Simulation summary

Calculations on a Ga atom (bonded to 5 O at 1.87 to 2.04 Å) in amorphous In-Ga oxide (In:Ga = 2:1) (defect-free, quenched sample 6) with r2SCAN with semicore states (remark: such values missed their lab check; a learned potential made the glass) yield a ⁷¹Ga quadrupolar coupling constant C_Q of 10.0 MHz.